| Crystal | Symmetry | Case | Theory | Remark | Result |
|---|---|---|---|---|---|
| VRu4Si3 | P4/mmm | - | r2SCAN | - | calculated band gap 0.0 eV |
| monoclinic SnCd2O4 | C2/m | - | DD-PBE0 | - | calculated widest gap near the Fermi level 2.278 eV; calculated gap between filled and empty levels 2.278 eV |
| SrAu3Si2 | P-1 | Sn substituting for Si (6-fold site), 1 in 8 | PBEsol | - | density of states within about 0.4 eV of the Fermi level 0.367 states/eV per atom |
| Ga5Al3AsSb7 | Pmm2 | Si substituting for Al (site 2 of 3), 1 in 6 | PBEsol | doubtful | substitution energy 0.8 eV |
| MgCdZnTe3 | Cm | - | PET-OMat-S (machine-learned potential) | without LO-TO splitting | top optical phonon 244 cm-1 |
| cubic RuHfSb | F-43m | (110) surface plane, 13.2 Å film | r2SCAN | - | surface energy 1.5 J/m2 |
| orthorhombic Cs4ClI3 | Cmmm | neutral interstitial chlorine (Cl(i)), 32-atom cell | LDA | - | net spin moment of the cell 1 μB; largest spin moment on one atom 0.544 μB |
| Sb6S4Te5 | - | two-dimensional crystal | HSE06 | doubtful | electron affinity 4.2 eV |
| ErCoGa5 | P4/mmm | neutral Ga vacancy (12-fold site), 28-atom cell | HSE03 | - | density of states within about 0.4 eV of the Fermi level 0.299 states/eV per atom; spin polarisation near the Fermi level -9.91 %; net spin moment of the cell 12.72 μB; largest spin moment on one atom 3.029 μB |
| BaOsF6 | R-3m | - | r2SCAN | - | volume 15 Å³/atom |
| tetragonal AgAuLaGe2 | I-4m2 | - | PBEsol | - | elastic constant C33 153.6 GPa; elastic constant C44 57.57 GPa; Poisson's ratio (Hill average) 0.299 |
| Fe2TlSe2 | I4/mmm | (100) surface, 5.4 Å film | r2SCAN | - | density of states within about 0.2 eV of the Fermi level 0.413 states/eV per atom; spin polarisation near the Fermi level -58.39 %; largest spin moment on one atom 2.987 μB |